| Crystal | Case | Theory | Remark | Energy relative to the polar Pca21 film [meV per formula unit] |
|---|---|---|---|---|
| polar Pca2₁ ZrO2 containing Er on 6.25% of cation sites together with compensating O-site vacancies on 1.56% of O sites | εxx = εyy = +2% referred to the polar phase's (111) plane, this phase's own lowest-energy orientation, one SQS realization, Zr30Er2O63 | HSE06 on r2SCAN+rVV10 geometries | not checked against measurements | 0.0 |
| antipolar orthorhombic (Pbca) Hf0.5Zr0.5O2 with Gd on 12.5% of the cation sites and compensating vacancies on 3.12% of the O sites | clamped to the polar phase's (111) plane at 0% biaxial strain, in its own lowest orientation, one quasi-random Hf14Zr14Gd4O62 cell | DFT-PBEsol | not checked against measurements | -0.8 |
| tetragonal (P42/nmc) Hf0.5Zr0.5O2 with Sr on 3.12% of the cation sites and compensating vacancies on 1.56% of the O sites | clamped to the polar phase's (111) plane at +1% biaxial strain, in its own lowest orientation, one quasi-random Zr16Hf15SrO63 cell | DFT-PBEsol | the same calculation in r2SCAN+rVV10 missed its lab check | 30.2 |
| antipolar orthorhombic (Pbca) HfO2 doped with 6.25 cat.% Er, charge-compensated by oxygen vacancies on 1.56% of the O sites | εxx = εyy = 0% referred to the polar phase's (111) plane, this phase's own lowest-energy orientation, one SQS realization, Hf30Er2O63 | DFT-PBEsol | not checked against measurements | -10.9 |
| non-polar orthorhombic (Pbcn) HfO2 with Gd on 6.25% of the cation sites and compensating vacancies on 1.56% of the O sites | clamped to the polar phase's (111) plane at +3% biaxial strain, in its own lowest orientation, one quasi-random Hf30Gd2O63 cell | DFT (r2SCAN) | not checked against measurements | 15.3 |
| cerium-doped ZrO2, antipolar orthorhombic phase (Pbca), dopant concentration 12.5% of cation sites | εxx = εyy = -2% referred to the polar phase's (111) plane, this phase's own lowest-energy orientation, one SQS realization, Zr28Ce4O64 | r2SCAN+rVV10 | not checked against measurements | -10.2 |
| antipolar orthorhombic (Pbca) Hf0.5Zr0.5O2 doped with 3.12 cat.% Ba, charge-compensated by oxygen vacancies on 1.56% of the O sites | εxx = εyy = -1% referred to the polar phase's (001) plane, this phase's own lowest-energy orientation, one SQS realization, Zr16Hf15BaO63 | r2SCAN+rVV10 | not checked against measurements | -22.0 |
| lutetium-doped tetragonal ZrO2 (space group P42/nmc) with Lu on 6.25% of its cation sites and compensating vacancies on 1.56% of its O sites | εxx = εyy = -2% referred to the polar phase's (111) plane, this phase's own lowest-energy orientation, one SQS realization, Zr30Lu2O63 | DFT (r2SCAN) | the same calculation in r2SCAN+rVV10 missed its lab check | -8.6 |
| polar Pca2₁ ZrO2 containing Ga on 6.25% of cation sites together with compensating O-site vacancies on 1.56% of O sites | εxx = εyy = +2% referred to the polar phase's (001) plane, this phase's own lowest-energy orientation, one SQS realization, Zr30Ga2O63 | DFT (LDA) | not checked against measurements | -10.1 |
| P21/c Hf0.5Zr0.5O2 with 6.25% of the cations replaced by Mg, charge-balanced by O vacancies at 3.12% site concentration | εxx = εyy = 0% referred to the polar phase's (001) plane, this phase's own lowest-energy orientation, one SQS realization, Hf15Zr15Mg2O62 | HSE06 on r2SCAN+rVV10 geometries | not checked against measurements | -55.5 |
| monoclinic (P21/c) Hf0.5Zr0.5O2 with Ba on 6.25% of the cation sites and compensating vacancies on 3.12% of the O sites | clamped to the polar phase's (001) plane at -2% biaxial strain, in its own lowest orientation, one quasi-random Hf15Zr15Ba2O62 cell | DFT (LDA) | not checked against measurements | -8.8 |
| yttrium-doped tetragonal HfO2 (space group P42/nmc) with Y on 6.25% of its cation sites and compensating vacancies on 1.56% of its O sites | εxx = εyy = -2% referred to the polar phase's (001) plane, this phase's own lowest-energy orientation, one SQS realization, Hf30Y2O63 | DFT-PBEsol | the same calculation in r2SCAN+rVV10 missed its lab check | 29.7 |
| monoclinic P21/c HfO2 co-doped with Y (6.25%) and Nb (6.25%) on the cation sublattice | εxx = εyy = +2% referred to the polar phase's (001) plane, this phase's own lowest-energy orientation, one SQS realization, Hf28Y2Nb2O64 | HSE06 on r2SCAN+rVV10 geometries | not checked against measurements | -86.7 |
| titanium-doped HfO2, antipolar orthorhombic phase (Pbca), dopant concentration 6.25% of cation sites | εxx = εyy = 0% referred to the polar phase's (001) plane, this phase's own lowest-energy orientation, one SQS realization, Hf30Ti2O64 | DFT (LDA) | not checked against measurements | -15.9 |
| antipolar orthorhombic (Pbca) HfO2 doped with 3.12 cat.% Be, charge-compensated by oxygen vacancies on 1.56% of the O sites | εxx = εyy = +2% referred to the polar phase's (111) plane, this phase's own lowest-energy orientation, one SQS realization, Hf31BeO63 | DFT (LDA) | not checked against measurements | 1.6 |
| lanthanum-doped tetragonal ZrO2 (space group P42/nmc) with La on 6.25% of its cation sites and compensating vacancies on 1.56% of its O sites | εxx = εyy = +1% referred to the polar phase's (111) plane, this phase's own lowest-energy orientation, one SQS realization, Zr30La2O63 | DFT (r2SCAN) | the same calculation in r2SCAN+rVV10 missed its lab check; the tetragonal cell has distorted in this method | 2.7 |